First-principles data

crystal	space group	system	method	lowest Γ-point phonon frequency excluding acoustic modes (imaginary reported as negative) [cm⁻¹]
TiIrAl5	P4/mmm	-	r²SCAN	147.8
Ni3Al	Fm-3m	-	GGA-PBEsol	189.1
Li3Tl	Fm-3m	-	rev-vdW-DF2	182.5
PtS2Cl2	C2/m	+0.8% uniaxial strain along [010]	vdW-DF3-opt2	98.55